crystal & space group & functional & result \\
\hline
Li-Pd-Tl compound LiPdTl₄ & I4/mcm & r²SCAN & smallest unscreened plasma frequency for any polarisation direction 4.97 eV; plasma frequency maximized over polarization directions 5.06 eV; unscreened plasma frequency along a 4.97 eV; Drude plasma frequency for E ∥ b 4.97 eV; unscreened plasma frequency along c 5.06 eV; r.m.s. velocity on the Fermi surface 8.08 10⁵ m/s \\
ZrNbN & P4/nmm & r²SCAN & smallest unscreened plasma frequency for any polarisation direction 4.09 eV; plasma frequency maximized over polarization directions 5.19 eV; unscreened plasma frequency along a 5.19 eV; Drude plasma frequency for E ∥ b 5.19 eV; unscreened plasma frequency along c 4.09 eV; r.m.s. velocity on the Fermi surface 5.50 10⁵ m/s \\
Sc₄SeS₂ & R-3m & r²SCAN & smallest unscreened plasma frequency for any polarisation direction 1.15 eV; plasma frequency maximized over polarization directions 1.65 eV; unscreened plasma frequency along a 1.65 eV; Drude plasma frequency for E ∥ b 1.65 eV; unscreened plasma frequency along c 1.15 eV; r.m.s. velocity on the Fermi surface 1.95 10⁵ m/s \\
AlTi3N2 & P63/mmc & r²SCAN & smallest unscreened plasma frequency for any polarisation direction 2.34 eV; plasma frequency maximized over polarization directions 2.85 eV; unscreened plasma frequency along a 2.85 eV; Drude plasma frequency for E ∥ b 2.85 eV; unscreened plasma frequency along c 2.34 eV; r.m.s. velocity on the Fermi surface 2.59 10⁵ m/s \\
Er-Ni-Sn compound Er₂Ni₂Sn & P4/mbm & GGA-PBEsol & smallest unscreened plasma frequency for any polarisation direction 3.59 eV; plasma frequency maximized over polarization directions 5.18 eV; r.m.s. velocity on the Fermi surface 4.61 10⁵ m/s; ρλ 13.9 10⁻¹⁶ Ω m²; ρλ along the best axis 9.8 10⁻¹⁶ Ω m²; (ρλ)_max (worst axis) 17.5 10⁻¹⁶ Ω m² \\
yttrium copper gallium germanide (Y₂CuGaGe₂) & P-6m2 & r²SCAN & smallest unscreened plasma frequency for any polarisation direction 1.71 eV; plasma frequency maximized over polarization directions 5.17 eV; unscreened plasma frequency along a 5.17 eV; Drude plasma frequency for E ∥ b 5.17 eV; unscreened plasma frequency along c 1.71 eV; r.m.s. velocity on the Fermi surface 5.79 10⁵ m/s \\
Sc₃SbTe₂ & R-3m & r2SCAN+rVV10 & smallest unscreened plasma frequency for any polarisation direction 3.15 eV; plasma frequency maximized over polarization directions 3.34 eV; unscreened plasma frequency along a 3.15 eV; Drude plasma frequency for E ∥ b 3.15 eV; unscreened plasma frequency along c 3.34 eV; r.m.s. velocity on the Fermi surface 4.51 10⁵ m/s \\
SrCu2Sb2 & P4/nmm & r²SCAN & smallest unscreened plasma frequency for any polarisation direction 2.41 eV; plasma frequency maximized over polarization directions 5.51 eV; unscreened plasma frequency along a 5.51 eV; Drude plasma frequency for E ∥ b 5.51 eV; unscreened plasma frequency along c 2.41 eV; r.m.s. velocity on the Fermi surface 8.03 10⁵ m/s \\
Na12LiTl6 & R-3 & r2SCAN+rVV10 & smallest unscreened plasma frequency for any polarisation direction 2.26 eV; plasma frequency maximized over polarization directions 2.29 eV; unscreened plasma frequency along a 2.29 eV; Drude plasma frequency for E ∥ b 2.29 eV; unscreened plasma frequency along c 2.26 eV; r.m.s. velocity on the Fermi surface 3.35 10⁵ m/s \\
platinum boride (Pt₂B) & P6₃/mmc & r²SCAN & smallest unscreened plasma frequency for any polarisation direction 5.65 eV; plasma frequency maximized over polarization directions 6.19 eV; r.m.s. velocity on the Fermi surface 5.41 10⁵ m/s; ρλ 8.7 10⁻¹⁶ Ω m²; ρλ along the best axis 8.1 10⁻¹⁶ Ω m²; (ρλ)_max (worst axis) 10.2 10⁻¹⁶ Ω m² \\
Ti-W compound TiW₇ & Im-3m & r²SCAN & smallest unscreened plasma frequency for any polarisation direction 5.82 eV; plasma frequency maximized over polarization directions 5.82 eV; unscreened plasma frequency along a 5.82 eV; Drude plasma frequency for E ∥ b 5.82 eV; unscreened plasma frequency along c 5.82 eV; r.m.s. velocity on the Fermi surface 7.71 10⁵ m/s \\
Mn-Fe-Al compound MnFeAl₂ & P4/mmm & r²SCAN & smallest unscreened plasma frequency for any polarisation direction 3.17 eV; plasma frequency maximized over polarization directions 3.40 eV; unscreened plasma frequency along a 3.17 eV; Drude plasma frequency for E ∥ b 3.17 eV; unscreened plasma frequency along c 3.40 eV; r.m.s. velocity on the Fermi surface 3.46 10⁵ m/s \\
Ba₃Ge₂N₂ & P2₁/m & r2SCAN+rVV10 & smallest unscreened plasma frequency for any polarisation direction 0.39 eV; plasma frequency maximized over polarization directions 3.32 eV; unscreened plasma frequency along a 0.47 eV; Drude plasma frequency for E ∥ b 3.32 eV; unscreened plasma frequency along c 0.50 eV; r.m.s. velocity on the Fermi surface 4.40 10⁵ m/s \\
Sc₅SbSe₄ & Immm & r²SCAN & smallest unscreened plasma frequency for any polarisation direction 3.96 eV; plasma frequency maximized over polarization directions 5.16 eV; unscreened plasma frequency along a 4.57 eV; Drude plasma frequency for E ∥ b 5.16 eV; unscreened plasma frequency along c 3.96 eV; r.m.s. velocity on the Fermi surface 5.53 10⁵ m/s \\
Pt3Au2 & R-3m & r²SCAN & smallest unscreened plasma frequency for any polarisation direction 4.54 eV; plasma frequency maximized over polarization directions 6.37 eV; ρλ 8.3 10⁻¹⁶ Ω m²; ρλ along the best axis 6.8 10⁻¹⁶ Ω m²; (ρλ)_max (worst axis) 15.4 10⁻¹⁶ Ω m²; r.m.s. velocity on the Fermi surface 4.68 10⁵ m/s \\
tantalum nickel arsenide (TaNiAs) & Pnma & r2SCAN+rVV10 & smallest unscreened plasma frequency for any polarisation direction 2.14 eV; plasma frequency maximized over polarization directions 2.38 eV; unscreened plasma frequency along a 2.38 eV; Drude plasma frequency for E ∥ b 2.14 eV; unscreened plasma frequency along c 2.20 eV; r.m.s. velocity on the Fermi surface 5.00 10⁵ m/s \\
LiCa3Sb & Cmcm & r²SCAN & smallest unscreened plasma frequency for any polarisation direction 2.15 eV; plasma frequency maximized over polarization directions 2.79 eV; unscreened plasma frequency along a 2.79 eV; Drude plasma frequency for E ∥ b 2.15 eV; unscreened plasma frequency along c 2.76 eV; r.m.s. velocity on the Fermi surface 3.60 10⁵ m/s \\
K2NiF4-type Sr₂RuO₄ & - & r²SCAN & smallest unscreened plasma frequency for any polarisation direction 0.53 eV; plasma frequency maximized over polarization directions 3.04 eV; unscreened plasma frequency along a 3.04 eV; Drude plasma frequency for E ∥ b 3.04 eV; unscreened plasma frequency along c 0.53 eV; r.m.s. velocity on the Fermi surface 3.94 10⁵ m/s \\
Ti₃GeN₂ & P6₃/mmc & r²SCAN & smallest unscreened plasma frequency for any polarisation direction 3.44 eV; plasma frequency maximized over polarization directions 3.67 eV; unscreened plasma frequency along a 3.67 eV; Drude plasma frequency for E ∥ b 3.67 eV; unscreened plasma frequency along c 3.44 eV; r.m.s. velocity on the Fermi surface 3.68 10⁵ m/s \\
Zr3GaO & Cmcm & r²SCAN & smallest unscreened plasma frequency for any polarisation direction 1.83 eV; plasma frequency maximized over polarization directions 4.75 eV; unscreened plasma frequency along a 4.75 eV; Drude plasma frequency for E ∥ b 1.83 eV; unscreened plasma frequency along c 2.79 eV; r.m.s. velocity on the Fermi surface 3.86 10⁵ m/s \\
Zr2Ir3Si5 & Ibam & r²SCAN & smallest unscreened plasma frequency for any polarisation direction 1.78 eV; plasma frequency maximized over polarization directions 3.22 eV; unscreened plasma frequency along a 1.78 eV; Drude plasma frequency for E ∥ b 3.22 eV; unscreened plasma frequency along c 2.32 eV; r.m.s. velocity on the Fermi surface 4.12 10⁵ m/s \\
Sc₃AsSe₂ & Immm & r²SCAN & smallest unscreened plasma frequency for any polarisation direction 3.87 eV; plasma frequency maximized over polarization directions 5.20 eV; unscreened plasma frequency along a 4.54 eV; Drude plasma frequency for E ∥ b 5.20 eV; unscreened plasma frequency along c 3.87 eV; r.m.s. velocity on the Fermi surface 5.74 10⁵ m/s \\